## the gas-phase abstraction Al(CH3CH(CH3)O)(CH3)2 + CH3 → Al(CH3C(CH3)O)(CH3)2 + CH4
transition-state theory with Eckart tunneling on PBE0-D3(BJ)//ωB97X-D3(BJ) results
log10 k_HPL at 100 °C (k in cm³/molecule/s): -15.2
log10 k_HPL at 200 °C (k in cm³/molecule/s): -14.8
log10 k_HPL at 300 °C (k in cm³/molecule/s): -14.5
log10 k_HPL at 400 °C (k in cm³/molecule/s): -14.2

## the gas-phase ligand exchange TiF4 + SiH3N(CH3)2 → Ti(N(CH3)2)F3 + SiH3F
transition-state theory with Eckart tunneling on PBE0-D3(BJ)//ωB97X-D3(BJ) results
remark: not checked against measurements; overstated, as the saddle lies below the reactants
log10 k_HPL at 100 °C (k in cm³/molecule/s): -16.4
log10 k_HPL at 200 °C (k in cm³/molecule/s): -16.1
log10 k_HPL at 300 °C (k in cm³/molecule/s): -15.9
log10 k_HPL at 400 °C (k in cm³/molecule/s): -15.8

## gas-phase silylation reaction SiH(CH₃)₃ + SiH₄ → CH₃Si(CH₃)₂SiH₃ + H₂
transition-state theory with Eckart tunneling on PBE0-D3(BJ)//ωB97X-D3(BJ) results
remark: not checked against measurements
log10 k_HPL at 100 °C (k in cm³/molecule/s): -51.5
log10 k_HPL at 200 °C (k in cm³/molecule/s): -43.3
log10 k_HPL at 300 °C (k in cm³/molecule/s): -37.8
log10 k_HPL at 400 °C (k in cm³/molecule/s): -34.0

## gas-phase reaction Ru(dmbd)(CO)2 + C6H5OH → RuH(OC6H5)(dmbd)(CO)2, second reactant: a molecular model of a phenolic hydroxyl; surface modeled: an oxidised carbon mask, or a resist; dmbd: 2,3-dimethylbutadiene
transition-state theory with Eckart tunneling on PBE0-D3(BJ)//ωB97X-D3(BJ) results
remark: not checked against measurements; part of the path wasn't followed, so the barrier may be higher
log10 k_HPL at 100 °C (k in cm³/molecule/s): -26.8
log10 k_HPL at 200 °C (k in cm³/molecule/s): -24.6
log10 k_HPL at 300 °C (k in cm³/molecule/s): -23.2
log10 k_HPL at 400 °C (k in cm³/molecule/s): -22.1

## gas-phase ligand exchange Mo(CH2CHCH2)Cp(CO)2 + AlCl3 → MoCpCl(CO)2 + Al(CH2CHCH2)Cl2
transition-state theory with Eckart tunneling on PBE0-D3(BJ)//ωB97X-D3(BJ) results
remark: not checked against measurements; in ωB97M-V at 300 °C it's limited by the products' separation, so only an upper bound
log10 k_HPL at 100 °C (k in cm³/molecule/s): -29.1
log10 k_HPL at 200 °C (k in cm³/molecule/s): -24.5
log10 k_HPL at 300 °C (k in cm³/molecule/s): -21.5
log10 k_HPL at 400 °C (k in cm³/molecule/s): -19.3

## gas-phase reaction CH3C(O)OH + Si(OH)3(Si(OH)3) → SiH(OH)3 + Si(OH)3(OC(O)(CH3)), second reactant: a molecular model of an oxygen vacancy, which is an Si-Si bond; surface modeled: silica
transition-state theory with Eckart tunneling on PBE0-D3(BJ)//ωB97X-D3(BJ) results
remark: not checked against measurements
log10 k_HPL at 100 °C (k in cm³/molecule/s): -30.9
log10 k_HPL at 200 °C (k in cm³/molecule/s): -27.9
log10 k_HPL at 300 °C (k in cm³/molecule/s): -25.9
log10 k_HPL at 400 °C (k in cm³/molecule/s): -24.4

## the gas-phase reaction C6H5NH2 + Si(CH3)(OSiH3)3 → CH4 + Si(OSiH3)3(NHC6H5), second reactant: a molecular model of a methyl; surface modeled: a low-k organosilicate
transition-state theory with Eckart tunneling on ωB97M-V//ωB97X-D3(BJ) results
remark: not checked against measurements
log10 k_HPL at 100 °C (k in cm³/molecule/s): -44.3
log10 k_HPL at 200 °C (k in cm³/molecule/s): -38.7
log10 k_HPL at 300 °C (k in cm³/molecule/s): -34.9
log10 k_HPL at 400 °C (k in cm³/molecule/s): -32.1

## gas-phase oxidative addition of CH₃CH₂I to CuCl to form Cu(C₂H₅)ClI
transition-state theory with Eckart tunneling on r²SCAN-D4//ωB97X-D3(BJ) results
remark: the same calculation in ωB97M-V missed its lab check on rates; a lower saddle may exist; needs a change of spin, so may be far slower; may be far slower at low pressure; the pair may be trapped as a complex; a path in another spin may be far faster; backside and radical paths weren't searched
log10(k_∞/cm³ molecule⁻¹ s⁻¹) at 100 °C on the triplet surface: -27.6
log10(k_∞/cm³ molecule⁻¹ s⁻¹) at 200 °C on the triplet surface: -24.4
log10(k_∞/cm³ molecule⁻¹ s⁻¹) at 300 °C on the triplet surface: -22.3
log10(k_∞/cm³ molecule⁻¹ s⁻¹) at 400 °C on the triplet surface: -20.8

## gas-phase protolysis Rh(acac)3 + HCl → Rh(acac)2Cl + Hacac, Hacac: acetylacetone (enol), acac: acetylacetonate
transition-state theory with Eckart tunneling on PBE0-D3(BJ)//ωB97X-D3(BJ) results
remark: the same calculation in ωB97M-V missed its lab check on rates
log10 k_HPL at 100 °C (k in cm³/molecule/s): -26.4
log10 k_HPL at 200 °C (k in cm³/molecule/s): -23.6
log10 k_HPL at 300 °C (k in cm³/molecule/s): -21.7
log10 k_HPL at 400 °C (k in cm³/molecule/s): -20.4

## MoO₂Br₂ + SiH₂Cl₂ → MoH(O)₂Br + SiHBrCl₂ (gas-phase ligand exchange)
transition-state theory with Eckart tunneling on CCSD(T)//ωB97X-D3(BJ) results
remark: not checked against measurements; its basis overbinds saddles with such heavy atoms, so the barrier is probably too low
log10 k_HPL at 100 °C (k in cm³/molecule/s): -30.0
log10 k_HPL at 200 °C (k in cm³/molecule/s): -26.9
log10 k_HPL at 300 °C (k in cm³/molecule/s): -24.9
log10 k_HPL at 400 °C (k in cm³/molecule/s): -23.4

## gas-phase addition of N₂H₄ to Ta((CH₃)₃CN)(N(CH₃)₂)3 to give Ta((CH₃)₃CNH)(N(CH₃)₂)3(NH₂NH) (with N₂H₄ as the second reactant)
transition-state theory with Eckart tunneling on PBE0-D3(BJ)//ωB97X-D3(BJ) results
remark: not checked against measurements; may be far slower at low pressure
log10 k_HPL at 100 °C (k in cm³/molecule/s): -20.8
log10 k_HPL at 200 °C (k in cm³/molecule/s): -19.7
log10 k_HPL at 300 °C (k in cm³/molecule/s): -18.8
log10 k_HPL at 400 °C (k in cm³/molecule/s): -18.1

## abstraction AlCl₃(g) + SiH₃(g) → AlCl₂(g) + SiH₃Cl(g)
transition-state theory with Eckart tunneling on r²SCAN-D4//ωB97X-D3(BJ) results
log10 k_HPL at 100 °C (k in cm³/molecule/s): -15.5
log10 k_HPL at 200 °C (k in cm³/molecule/s): -15.1
log10 k_HPL at 300 °C (k in cm³/molecule/s): -14.7
log10 k_HPL at 400 °C (k in cm³/molecule/s): -14.5

## gas-phase oxidative addition Rh(acac)(CO) + N2H4 → Rh(acac)(NH2)2(CO), acac: acetylacetonate
transition-state theory with Eckart tunneling on ωB97M-V//ωB97X-D3(BJ) results
remark: this method missed its lab check on rates; spin-contaminated; may be far slower at low pressure
log10 k_HPL at 100 °C (k in cm³/molecule/s): -21.9
log10 k_HPL at 200 °C (k in cm³/molecule/s): -20.3
log10 k_HPL at 300 °C (k in cm³/molecule/s): -19.3
log10 k_HPL at 400 °C (k in cm³/molecule/s): -18.5

## gas-phase oxidative addition NbCp(CO)3 + Si2H6 → Nb(SiH3)2Cp(CO)3
transition-state theory with Eckart tunneling on PBE0-D3(BJ)//ωB97X-D3(BJ) results
remark: the same calculation in ωB97M-V missed its lab check on rates; overstated, as the saddle lies below the reactants; may be far slower at low pressure
log10 k_HPL at 100 °C (k in cm³/molecule/s): -11.3
log10 k_HPL at 200 °C (k in cm³/molecule/s): -12.1
log10 k_HPL at 300 °C (k in cm³/molecule/s): -12.6
log10 k_HPL at 400 °C (k in cm³/molecule/s): -13.0

## MoCl₄ + SiH₂I₂ → MoCl₃I + SiH₂ClI (gas-phase ligand exchange)
transition-state theory with Eckart tunneling on PW6B95-D3(BJ)//ωB97X-D3(BJ) results
remark: not checked against measurements
log10 k_HPL at 100 °C (k in cm³/molecule/s): -22.6
log10 k_HPL at 200 °C (k in cm³/molecule/s): -21.0
log10 k_HPL at 300 °C (k in cm³/molecule/s): -19.9
log10 k_HPL at 400 °C (k in cm³/molecule/s): -19.1

## addition WO₂Cl₂(g) + HCHO(g) → W(HCOO)(OH)Cl₂(g)
transition-state theory with Eckart tunneling on PW6B95-D3(BJ)//ωB97X-D3(BJ) results
remark: not checked against measurements; needs a change of spin, so may be far slower; may be far slower at low pressure; a path in another spin may be far faster; strong spin-orbit coupling is left out
log10 of the HPL rate coefficient (cm³ molecule⁻¹ s⁻¹) on the singlet PES at 100 °C: -42.0
log10 of the HPL rate coefficient (cm³ molecule⁻¹ s⁻¹) on the singlet PES at 200 °C: -36.8
log10 of the HPL rate coefficient (cm³ molecule⁻¹ s⁻¹) on the singlet PES at 300 °C: -33.1
log10 of the HPL rate coefficient (cm³ molecule⁻¹ s⁻¹) on the singlet PES at 400 °C: -30.5

## gas-phase reaction HfI4 + Si(OH)(OSiH3)3 → Hf(OH)I3 + SiI(OSiH3)3, second reactant: a molecular model of a lone silanol; surface modeled: silica
transition-state theory with Eckart tunneling on r²SCAN-D4//ωB97X-D3(BJ) results
remark: not checked against measurements; another of the model's groups binds in the highest saddle, which may lie too low
log10 k_HPL at 100 °C (k in cm³/molecule/s): -24.0
log10 k_HPL at 200 °C (k in cm³/molecule/s): -22.6
log10 k_HPL at 300 °C (k in cm³/molecule/s): -21.7
log10 k_HPL at 400 °C (k in cm³/molecule/s): -21.0

## gas-phase reaction WCl5 + Si(OCH3)(OSiH3)3 → W(CH3O)Cl4 + SiCl(OSiH3)3, second reactant: a molecular model of a methoxy group; surface modeled: silica
transition-state theory with Eckart tunneling on r²SCAN-D4//ωB97X-D3(BJ) results
remark: not checked against measurements; strong spin-orbit coupling is left out
log10 k_HPL at 100 °C (k in cm³/molecule/s): -22.2
log10 k_HPL at 200 °C (k in cm³/molecule/s): -21.2
log10 k_HPL at 300 °C (k in cm³/molecule/s): -20.5
log10 k_HPL at 400 °C (k in cm³/molecule/s): -20.0

## vapor-phase SiF₂ insertion into a bond of Zn(CH₃)₂ producing Zn(SiF₂CH₃)(CH₃)
transition-state theory with Eckart tunneling on CCSD(T)//ωB97X-D3(BJ) results
remark: the same calculation in ωB97M-V missed its lab check on rates; may be far slower at low pressure; its basis overbinds saddles with such heavy atoms, so the barrier is probably too low
log10 k_HPL at 100 °C (k in cm³/molecule/s): -14.5
log10 k_HPL at 200 °C (k in cm³/molecule/s): -14.4
log10 k_HPL at 300 °C (k in cm³/molecule/s): -14.3
log10 k_HPL at 400 °C (k in cm³/molecule/s): -14.2

## abstraction SiCl(CH₃)₃(g) + SiH₃(g) → Si(CH₃)₃(g) + SiH₃Cl(g)
transition-state theory with Eckart tunneling on PW6B95-D3(BJ)//ωB97X-D3(BJ) results
log10 k_HPL at 100 °C (k in cm³/molecule/s): -25.0
log10 k_HPL at 200 °C (k in cm³/molecule/s): -22.5
log10 k_HPL at 300 °C (k in cm³/molecule/s): -20.9
log10 k_HPL at 400 °C (k in cm³/molecule/s): -19.7

## gas-phase oxidative addition of CH₄ to Ru(CO)₃ to form RuH(CH₃)(CO)₃
transition-state theory with Eckart tunneling on CCSD(T)//ωB97X-D3(BJ) results
remark: the same calculation in ωB97M-V missed its lab check on rates; part of the path wasn't followed, so the barrier may be higher; overstated, as the saddle lies below the reactants; may be far slower at low pressure; its basis overbinds saddles with such heavy atoms, so the barrier is probably too low
log10 k_HPL at 100 °C (k in cm³/molecule/s): -12.4
log10 k_HPL at 200 °C (k in cm³/molecule/s): -12.6
log10 k_HPL at 300 °C (k in cm³/molecule/s): -12.6
log10 k_HPL at 400 °C (k in cm³/molecule/s): -12.6

## gas-phase silylation reaction Rh(CH₂CHCH₂)(CO)₂ + Si₂H₆ → Rh(SiH₃)(CO)₂ + SiH₃CH₂CHCH₂
transition-state theory with Eckart tunneling on PW6B95-D3(BJ)//ωB97X-D3(BJ) results
remark: not checked against measurements
log10 k_HPL at 100 °C (k in cm³/molecule/s): -19.3
log10 k_HPL at 200 °C (k in cm³/molecule/s): -18.5
log10 k_HPL at 300 °C (k in cm³/molecule/s): -17.9
log10 k_HPL at 400 °C (k in cm³/molecule/s): -17.4

## gas-phase silylation Co(tmeda)Cl2 + Si2H6 → Co(tmeda)(SiH3)Cl + SiH3Cl, tmeda: tetramethylethylenediamine
transition-state theory with Eckart tunneling on PW6B95-D3(BJ)//ωB97X-D3(BJ) results
remark: not checked against measurements
log10 k_HPL at 100 °C (k in cm³/molecule/s): -31.5
log10 k_HPL at 200 °C (k in cm³/molecule/s): -28.1
log10 k_HPL at 300 °C (k in cm³/molecule/s): -25.9
log10 k_HPL at 400 °C (k in cm³/molecule/s): -24.3

## the gas-phase ligand exchange WOCl4 + Si2H6 → WH(O)Cl3 + SiH3SiH2Cl
transition-state theory with Eckart tunneling on ωB97M-V//ωB97X-D3(BJ) results
remark: not checked against measurements; part of the path wasn't followed, so the barrier may be higher
log10 k_HPL at 100 °C (k in cm³/molecule/s): -25.2
log10 k_HPL at 200 °C (k in cm³/molecule/s): -22.9
log10 k_HPL at 300 °C (k in cm³/molecule/s): -21.4
log10 k_HPL at 400 °C (k in cm³/molecule/s): -20.3